Within transition-state theory on PBEsol with r2SCAN+rVV10's prefactor, a single Al adatom on Cu(110) under 3% of biaxial tension (remark: not checked against measurements; the adatom is metastable, as it's lower once it enters or rearranges the surface; the prefactor is assumed, and may be tenfold off) is found to have a single-path rate of place exchange between adatom and surface atom at 25 °C of 1.8e+09 s⁻¹, a single-path rate of place exchange between adatom and surface atom at 100 °C of 8.1e+09 s⁻¹, a single-path rate of place exchange between adatom and surface atom at 250 °C of 4.5e+10 s⁻¹ and a single-path rate of place exchange between adatom and surface atom at 400 °C of 1.2e+11 s⁻¹.

a single tungsten adatom on Al(111) whose surface layer is a quarter Ru was studied in transition-state theory on r2SCAN+rVV10 (remark: not checked against measurements; the adatom is metastable, as it's lower once it enters or rearranges the surface; a lower route may have been missed; the adatom is partly embedded, or the surface buckles under it; probably depends on the cell's size; functionals disagree on its spin; the added element's arrangement is assumed; the prefactor is assumed, and may be tenfold off; only a scale, as the barrier is under 3 kT), where its single-path rate of place exchange between adatom and surface atom at 400 °C equals 4.3e+11 s⁻¹.